According to HSE, SrMgPI (P3m1) has a theoretical least direct gap of 2.92 eV.
At the r²SCAN level, the (110) surface of ZrSb2 (P4/nmm) shows a surface energy of 0.64 J/m2.